Simulation summary

| Compound | Case | Functional | Remark | ΔΔE_TS (covered − clean, each vs. gas phase) [eV] |
|---|---|---|---|---|
| HCOOH* → COOH* + H* step on an Ru(101̄5) slab with 1.2 chd per nm² already adsorbed | 1.69 nm² cell, chd: 1,3-cyclohexadiene | rev-vdW-DF2 | this method missed its lab check on clean surfaces' barriers; the clean surface was searched harder than the layer; the saddle is mainly another motion than the bond's breaking; the clean surface's cell may differ in width; the clean surface's value is doubtful | 0.15 |
| MoF₅* + Al* → MoF₄* + AlF* on Mo(110) predosed to 14.3 Al per nm² | cell cross-section 1.12 nm^2 | r2SCAN+rVV10//rev-vdW-DF2 | the same calculation in rev-vdW-DF2 missed its lab check on clean surfaces' barriers; the clean surface's value is doubtful | 0.90 |
| H abstraction from H₂O* forming OH* and H* on Ir(211) functionalized with 1.6 acac per nm² | 1.82 nm² cell, acac: acetylacetonate | RPBE//rev-vdW-DF2 | the layer has a lower arrangement that the search missed; counts from the reactant's rearranged layer; the top may be too high, as its layer is in a higher form than the reactant's; the search may have missed a lower arrangement of the layer; the clean surface's cell may differ in width | 0.37 |
| NH₃* + F* → NH₂* + HF* on Rh(111) predosed to 11.9 F per nm² | cell cross-section 1.01 nm^2 | r2SCAN+rVV10//rev-vdW-DF2 | the same calculation in rev-vdW-DF2 missed its lab check on clean surfaces' barriers; the barrier may be too high, as the path starts above the reactants' lowest state; the saddle has no imaginary mode on a rigid slab; the slab's lower magnetic state isn't used; it binds differently on the clean surface | 0.93 |